Simulation summary

Fe4OF7 (Imm2, #44), iron-site ruthenium (site 1 of 3), site fraction 1/12 / GGA-PBEsol / lattice constant a: 5.732 Å / lattice constant b: 7.038 Å / lattice constant c: 6.827 Å / mean distance from the doped site to its 6 nearest neighbours: 2.028 Å / change in volume per atom: 0.483 %
Sr2N2Cl (C2/c, #15), (010)-oriented surface, 6.1 Å thick film / PET-OMat-S (machine-learned potential) / surface energy: 0.53 J/m2